GGA-PBEsol run on SnInAg₂ (P-6m2, hexagonal), +0.75% [0001] uniaxial strain finished: density of states N(E) averaged over approximately EF ± 0.2 eV = 0.390 states/eV per atom
PET-OMat-S (machine-learned potential) run on Ga₂InSc₂N₅ (R3m, rhombohedral) finished: ΔEf = -0.7 eV per atom